We ran DFT-PBEsol on a F substitutional on O (F_O) (1-fold site) in tetragonal Pb2CuTeO6 (space group I4/m) (1 of 30 replaced) and found that its cell spin magnetic moment is 2 μ_B and its maximum local spin moment is 0.516 μ_B.
When a neutral N vacancy (next to 3 Si) in Ge3Si3N8 (space group R3) (28-atom cell) is calculated with DFT-PBEsol, the cell spin magnetic moment is 0.999 μ_B and the maximum local spin moment is 0.094 μ_B.
When Bi substituting for Te (site 3 of 3) in Rb2TeS (space group P3) (1 in 9) is calculated with DFT (LDA), the cell spin magnetic moment is 1 μ_B and the maximum local spin moment is 0.666 μ_B.
We ran DFT-PBEsol on In substituting for Ge in Si7Ge (space group Cm) (1 in 4) (remark: doubtful) and found that its cell spin magnetic moment is 0.073 μ_B and its maximum local spin moment is 0.013 μ_B.
We ran DFT (LDA) on a Pb substitutional on Ga (Pb_Ga) in rhombohedral GaAlO3 (space group R32) (1 of 8 replaced) and found that its cell spin magnetic moment is 0.926 μ_B and its maximum local spin moment is 0.237 μ_B.
We ran revTPSS on a neutral As vacancy defect (Vac_As) (site 1 of 2) in monoclinic ordered GaP0.4As0.6 (space group Cm) (30-atom supercell) (remark: doubtful: the moment doesn't fit the electron count, so bands are partly filled on this k-mesh) and found that its cell spin magnetic moment is 0.889 μ_B and its maximum local spin moment is 0.153 μ_B.
When Sb substituting for Si in La2SiO5 (space group P21/c) (1 in 4) is calculated with r2SCAN+rVV10, the cell spin magnetic moment is 1 μ_B and the maximum local spin moment is 0.245 μ_B.
We ran DFT-PBE on a neutral Al vacancy defect (Vac_Al) (6-fold site) in monoclinic YScAlN3 (space group Pm) (24-atom supercell) (remark: doubtful: the moment doesn't fit the electron count, so bands are partly filled on this k-mesh) and found that its cell spin magnetic moment is 2.333 μ_B and its maximum local spin moment is 0.301 μ_B.
We ran DFT-PBEsol on a Sb substitutional on Si (Sb_Si) (site 5 of 5) in monoclinic ordered Ge0.5Si2.5N4 (space group Pm) (doped with 20% antimony) (remark: doubtful: the moment doesn't fit the electron count, so bands are partly filled on this k-mesh) and found that its cell spin magnetic moment is 0.723 μ_B and its maximum local spin moment is 0.189 μ_B.
We ran DFT-PBEsol on Ti substituting for Al in GaAlSb2 (space group R3m) (1 in 7) and found that its cell spin magnetic moment is 0.973 μ_B and its maximum local spin moment is 0.736 μ_B.
When a neutral Sc vacancy defect (Vac_Sc) (site 2 of 2) in monoclinic Sc4YN5 (space group C2/m) (50-atom supercell) is calculated with DFT-PBE (remark: doubtful), the cell spin magnetic moment is 0.947 μ_B.
We ran PBEsol+D3(BJ) on a neutral Si vacancy defect (Vac_Si) in wurtzite SiC (36-atom supercell) (remark: doubtful) and found that its cell spin magnetic moment is 0.222 μ_B and its maximum local spin moment is 0.401 μ_B.
We ran DFT-PBEsol on a Br substitutional on Te (Br_Te) (3-fold site) in a sheet of Bi2Te3 (doped with 4.76% bromine) (remark: doubtful) and found that its cell spin magnetic moment is 0.367 μ_B and its maximum local spin moment is 0.014 μ_B.
We ran DFT-PBE on a N substitutional on O (N_O) (site 3 of 8) in monoclinic Ti3VO8 (space group Pm) (1 of 16 replaced) and found that its cell spin magnetic moment is 1.001 μ_B and its maximum local spin moment is 0.801 μ_B.
When P substituting for S in SnS2 (space group I41/amd) (1 in 16) is calculated with DFT-PBE, the cell spin magnetic moment is 0.998 μ_B and the maximum local spin moment is 0.285 μ_B.
We ran DFT (r2SCAN) on a neutral Ca antisite on the Cu site (Ca_Cu) in tetragonal CaCuF4 (space group I4/mcm) (24-atom supercell) and found that its cell spin magnetic moment is 3 μ_B and its maximum local spin moment is 0.762 μ_B.
When a neutral Cu vacancy in delafossite CuRhO2 (space group R-3m) (28-atom cell) is calculated with DFT-PBE, the cell spin magnetic moment is 1 μ_B and the maximum local spin moment is 0.106 μ_B.
We ran DFT-PBEsol on a neutral Ga vacancy defect (Vac_Ga) (site 2 of 3) in trigonal Ga3Al3PSb5 (space group P3m1) (36-atom supercell) (remark: doubtful) and found that its cell spin magnetic moment is 0.000 μ_B and its maximum local spin moment is 0.000 μ_B.
When a Ni substitutional on Li (Ni_Li) (4-fold site) in rhombohedral Li4NI (space group R-3m) (doped with 25% nickel) is calculated with DFT (LDA), the cell spin magnetic moment is 1 μ_B and the maximum local spin moment is 0.723 μ_B.
When a Bi substitutional on Te (Bi_Te) (site 2 of 3) in trigonal ordered W0.5Mo0.5Se0.5Te1.5 (space group P-3m1) (1 of 18 replaced) is calculated with optB88-vdW (remark: doubtful), the cell spin magnetic moment is 0.224 μ_B and the maximum local spin moment is 0.050 μ_B.
We ran B3LYP on a neutral As vacancy defect (Vac_As) in tetragonal LiBeAs (space group P4/nmm) (48-atom supercell) (remark: doubtful) and found that its cell spin magnetic moment is 0.500 μ_B and its maximum local spin moment is 0.015 μ_B.
We ran PBE+D3 on a neutral N vacancy (site 1 of 2) in beta-Si3N4 (space group P63/m) (28-atom cell) and found that its cell spin magnetic moment is 1 μ_B and its maximum local spin moment is 0.272 μ_B.
We ran DFT (LDA) on a neutral Mo vacancy defect (Vac_Mo) in 2H-MoS2 (24-atom supercell) (remark: doubtful) and found that its cell spin magnetic moment is 0.002 μ_B.
When a neutral P vacancy defect (Vac_P) in zinc-blende GaP (32-atom supercell) is calculated with DFT-PBEsol (remark: doubtful), the cell spin magnetic moment is 0.331 μ_B and the maximum local spin moment is 0.016 μ_B.